First-principles data

We ran rVV10 on $\mathrm{V_{W}}^{0}$ (site 1 of 2) in TaNbW$_2$Se$_8$ [P3m1, #156] (36-atom cell, from the pure elements) and found that its formation energy is 4.11 eV.
When the PdNi$_5$(11$\bar{2}$0) surface [P$\bar{6}$m2, #187] (3.8 Å film) is calculated with HSE06, the calculated band gap is 0.00 eV.
We ran PBEsol on Ag$_3$VTe$_4$ [P$\bar{4}$3m, #215] and found that its elastic constant C44 is 6.69 GPa and its Poisson's ratio (Hill average) is 0.324.
We ran r2SCAN+D4 on Hg$_{13}$Bi$_2$Se$_9$Te$_6$ [P1, #1] (far pair) and found that its calculated widest gap near the Fermi level is 0.362 eV and its calculated gap between filled and empty levels is 0.000 eV.